crystal  space group  case  theory  result
La₃TiO  Pm-3m, cubic  (110) surface plane  r²SCAN+rVV10  work function φ 2.7 eV
TaRhTe₄  Pmn2₁, orthorhombic  -  r²SCAN+rVV10  volume per atom 27 Å3/atom
Ag₃InI₆  C2, monoclinic  -  hybrid DFT (HSE06)  calculated bandgap 2.2 eV
HgInGaSe₄  I-4, tetragonal  -  hybrid DFT (HSE06)  calculated bandgap 1.7 eV
AgMg₂AlS₄  I-42m, tetragonal  -  r²SCAN+rVV10  shear modulus 21 GPa; elastic modulus (E) 56 GPa
BaTe2O6  Cmcm  (110) surface  r²SCAN+rVV10  depth of the conduction band minimum below the vacuum level in semilocal DFT 3.47 eV; ionisation energy I at the semilocal level 6.06 eV
CaMg₄Au₂  P4₂/mnm, tetragonal  (221) surface plane  DFT (r2SCAN)  surface energy per unit area 0.8 J/m^2
Ca₈Ti₇SiO₂₄  I4/m, tetragonal  (100) surface plane  DFT (r2SCAN)  surface energy per unit area 1.3 J/m^2